Simulation summary

According to r²SCAN+rVV10 with HSE06 band edges, P-4m2 HgCdTe2(100) [zincblende (110)] on P63mc CuI(10-10) has a valence band discontinuity ΔEv (positive if higher in HgCdTe2) of 0.12 eV and a conduction band discontinuity ΔEc (positive if higher in HgCdTe2) of -2.05 eV.

At the r²SCAN+rVV10 level, TiAl(101) with a ferroelectric orthorhombic ZrO2(210) overlayer (remark: this method missed its lab check) shows a total (electronic + ionic) dielectric constant of the film's bulk phase along the interface normal of 22.7 and an optical permittivity ε_opt of the film material (bulk crystal, along the film normal) of 5.02.

According to r2SCAN meta-GGA, interstitial Fe at the SiO2/Si(001) interface, model with a dimer (sheet concentration of 1.69×10¹⁴ atoms/cm²) (remark: an idealized interface; this method failed its lab check) has an energy change on moving the impurity from bulk silicon to the interface of 0.09 eV and a dopant-induced potential step at the SiO2/Si interface (positive when SiO2 bands rise relative to Si) of -0.13 eV.

According to r2SCAN meta-GGA, NiSb on GaN(10-10) has an interfacial energy σ of 1.72 J/m².

According to r²SCAN+rVV10, P-3m1 TiSe2(0001) on C2/c ZnSiO3(010) has a minimum atom–atom distance between film and substrate of 2.75 Å and an interface dipole barrier of -0.42 eV.

At the r²SCAN+rVV10 level, the 1L TiS3/Rh(100) interface (remark: the sheet didn't stay whole) shows a work of separation without relaxation of 3.465 J/m², a vertical distance between the monolayer and the surface of 1.906 Å, a work function Φ of the contact of 5.209 eV and a vacuum level (VL) shift due to the added sheet of -0.210 eV.

At the HSE06 + spin-orbit coupling level, the junction between AlxGa1−xN (x = 0.9375) and AlxGa1−xN (x = 0.8125), strained to GaN (0001) (remark: this method failed a lab check: barrier for holes) shows a valence band discontinuity ΔEv (positive if higher in Al0.9375Ga0.0625N) of -0.027 eV.

According to r²SCAN+rVV10 with dielectric-dependent hybrid r²SCAN band edges, the AlP(110)/AlGaAs2(100) [zincblende (110)] heterojunction, coincidence cell 3 (remark: this method missed its lab check) has a valence band discontinuity ΔEv (positive if higher in AlP) of -0.95 eV and a conduction band discontinuity ΔEc (positive if higher in AlP) of -0.25 eV.

At the r²SCAN+rVV10 level, Ag2SO4(001) with a WN(0001) overlayer (remark: this method failed a lab check: work of separation) shows a work of separation W_sep of 2.26 J/m².

At the r²SCAN+rVV10 with HSE06 band edges level, the In4Sn3O12(001)/NaMgAs(001) heterojunction shows a valence band discontinuity ΔEv (positive if higher in In4Sn3O12) of -3.10 eV and a conduction band discontinuity ΔEc (positive if higher in In4Sn3O12) of -2.08 eV.

At the r²SCAN+rVV10 level, WSe2(0001) with a V2AlC(0001) overlayer shows a minimum atom–atom distance between film and substrate of 2.43 Å and an interface dipole barrier of 0.73 eV.

At the dielectric-dependent PBE0 level, amorphous Ti1O1.45N0.36 on monolayer WS2 (remark: a learned potential made the glass; this method failed its lab check) shows a computed gate dielectric bandgap of 3.437 eV.